DFT results

| compound | symmetry | case | theory | remark | result | lab value |
|---|---|---|---|---|---|---|
| ScTaGe₄ | #22 | +0.8% uniaxial deformation along [100] | PBE | - | longest Sc–neighbour distance in the first coordination sphere 2.989 Å; ⟨ε⊥⟩ -0.134 % | - |
| KLaZr₂O₆ | #121 | - | vdW-DF-cx | doubtful: it includes the strain energy of another functional's geometry | formation energy from the elements -3.45 eV/atom | - |
| akimotoite (MgSiO₃) | - | +2% uniaxial deformation along [0001] | PBE | - | calculated direct gap Eg,dir 6.146 eV | unstrained MgSiO3 (enstatite, Pbca): band gap = 8.8 eV (300 K, normal-incidence specular reflectance) |
| Ti₂CrB₂ | #127 | - | PET-OMat-S (machine-learned potential) | without LO-TO splitting | ω_max(Γ) 717 cm-1 | - |